compound & case & method & remark & result \\
\hline
a free-standing (001) film of 2 cation layers cut from polar orthorhombic (Pca21) HfO2 & polar axis c, with 2 H2O taken up on each face per 26 Å² cell & HSE06 on r2SCAN+rVV10 geometries & this method missed its lab check; it may have no barrier to the lower form; sensitive to the arrangement of H; only metastable; the k-mesh can miss a band edge & ionisation energy (from the bulk band edge, polarization's positive face) 6.18 eV; ionisation energy (from the bulk band edge, polarization's negative face) 6.62 eV \\
substrate-free ZrO2 film 6 cation layers thick, cut parallel to the (111) plane of the monoclinic P21/c crystal & bare, doped with 2 N for O and 1 O vacancy per 49 Å² cell, dopants in the second cation layer & one-shot HSE06 on r2SCAN+rVV10 orbitals and geometries & not checked against measurements; includes a lasting rearrangement of the host; includes a move of the O vacancy to the surface; the k-mesh can miss a band edge & ionisation energy (face near the dopants) 6.87 eV; ionisation energy (far face) 7.55 eV; electron affinity (face near the dopants) 2.04 eV; electron affinity (far face) 2.73 eV; theoretical band gap (counting any surface states) 4.8 eV \\